compound  case  method  remark  result
underdense amorphous InGaZnO₄ of density 5.24 g/cm³  O atom (neighbours Ga at 1.82 Å (which has 4 O), Zn at 1.90 Å (4 O), In at 2.15 Å (5 O); 2.56 Å from the defect) at interstitial H (charge 0; as H on metal; nearest metals Zn at 1.8 Å, In at 2.7 Å, In at 3.0 Å, Zn at 3.4 Å and Zn at 3.5 Å)  LAK on r2SCAN geometries  a learned potential made the glass; this form is never the stable one in HSE06  s-like net spin within the atom's PAW radius 0.005 electrons; spin-up minus spin-down p occupancy of the atom's PAW sphere 0.090 electrons
elementary step CHC* + * → C2* + H* on Ru(101̄1)  -  RPBE//rev-vdW-DF2  -  energy barrier for the surface reaction from the adsorbed initial state 1.49 eV
CH₃CHCHC/NiSi(010) (Ni/Si-terminated, axis convention b < a < c)  -  RPBE//rev-vdW-DF2  the same calculation in rev-vdW-DF2 missed its lab check  ΔE_form (ref. CH₄(g) and H₂(g)) 4.29 eV
otherwise hydrogen-covered germanium (110) surface  reaction CH3* + H* → CH4(g) (recombinative desorption) at two bonded surface atoms (Ge-CH3 and Sn-H), periodic surface cell, 1.36 nm²  HSE06-D3(BJ)//r2SCAN+rVV10 with a CCSD(T) cluster correction  not checked against measurements; the surface rearranged as it relaxed  net reaction energy to the desorbed, separated products 0.65 eV; ΔE(ads. products), pre-desorption reaction energy 0.48 eV; energy required to desorb the gaseous product 0.17 eV
gallium zinc oxide (amorphous, 2 Ga per 1 Zn)  O atom (neighbours Ga at 1.87 Å (which has 5 O), Ga at 1.92 Å (3 O), Zn at 1.93 Å (4 O); 3.07 Å from the defect) at an O vacancy (charge 0; the missing O was bonded to 3 Ga; nearest metals Ga at 1.6 Å, Ga at 1.7 Å, Ga at 2.4 Å, Ga at 2.8 Å and Zn at 3.1 Å)  LAK on r2SCAN geometries  such values missed their lab check; a learned potential made the glass; includes a lasting rearrangement of the glass  oxygen-17 quadrupolar coupling C_Q 4.68 MHz; asymmetry ηQ of the quadrupole coupling tensor 0.57
freestanding (201)-oriented antipolar Pbca HfO₂ thin film with a thickness of 8 cation layers  hkl relative to a 10.0 Å × 5.2 Å × 5.0 Å cell, unpassivated  r2SCAN+rVV10  the same calculation in HSE06 missed its lab check; the k-mesh can miss a band edge  ionisation potential from the bulk valence band maximum averaged over the two faces 6.53 eV
antipolar HfO₂ (orthorhombic, Pbca, No. 61) with cation-site occupancies of 3.12% Y and 3.12% Sc and a compensating O-site vacancy fraction of 1.56%  fully relaxed, single Hf₃₀YScO₆₃ SQS  r2SCAN+rVV10  -  effective CN of O 3.4; average bond length lav of O 2.132 Å
OH-terminated a-MoO₃ (4.1 OH/nm²) as a model for molybdenum native oxide  tricarbonyl(trimethylenemethane)ruthenium adsorbed, surface cell area 1.46 nm², p = 10 Pa  transition-state theory on rev-vdW-DF2//r2SCAN+rVV10  not checked against measurements; one patch of a glass that a learned potential made  base-10 logarithm of the equilibrium fractional coverage of the intact adsorbate at 250 °C, without reactions -7.9